Simulation summary

PBEsol run on TiNbCN [I41md], (110) surface, 6.1 Å film finished: electronic density of states near the Fermi level (within about 0.2 eV) = 0.448 states/eV per atom
r²SCAN run on cubic ReAl12 (001) surface [Im-3], 11.2 Å film finished: electronic density of states near the Fermi level (within about 0.2 eV) = 0.348 states/eV per atom
rMS-RPBEl run on monoclinic ordered PtSn0.5Ge0.5Se [P21] (remark: doubtful: it includes the strain energy of another functional's geometry) finished: mixing energy relative to PtSnSe and PtGeSe in the Pca21 structure = 22.09 meV per atom
PBEsol run on cubic MgRh2In [Fm-3m] finished: electronic density of states near the Fermi level (within about 0.2 eV) = 0.336 states/eV per atom, mean Fermi speed = 6.882 10⁵ m/s
r²SCAN run on orthorhombic Cu2PdSn [Pmn21], neutral Pd-on-Sn antisite, 32-atom cell, from the pure elements finished: defect formation energy = 0.17 eV
r2SCAN+SOC run on TaNbMoP3 [Amm2] finished: electronic density of states near the Fermi level (within about 0.4 eV) = 0.288 states/eV per atom
r²SCAN run on monoclinic NaCoNi2O6 [C2/m] (remark: doubtful) finished: m_h* (harmonic average over directions) = 6.478 m0
r2SCAN+rVV10 run on HgWO4 [C2/c], F substituting for O (4-fold site), 1 in 16 (remark: doubtful: it includes the strain energy of another functional's geometry) finished: substitution energy = 0.44 eV
EV93 run on Ta3Pt4, thin film exposing the (110) face, about 7 Å thick, with Ti for the outermost Ta finished: electron work function = 4.08 eV
B1WC run on tetragonal SnGeSi [I-4m2] finished: computed largest eigenvalue gap in the neighborhood of the Fermi level = 0.885 eV, computed energy of the lowest unoccupied state relative to the highest occupied state = 0.885 eV
PBEsol run on tetragonal Fr2AgAuCl6 [I4/mmm] finished: E_form = -1.13 eV per atom
HSE06 run on triclinic TiNb4WC4 [P-1], substitutional Mg impurity at the Ti site, 1 in 4 (remark: doubtful: the cell isn't fully relaxed) finished: electronic density of states near the Fermi level (within about 0.4 eV) = 0.275 states/eV per atom